We ran DFT (r2SCAN) on Sr2SbTaO6 [Fm-3m] (at 6 GPa) and found that its enthalpy relative to the R$\bar{3}$ phase is 96.22 meV atom⁻¹.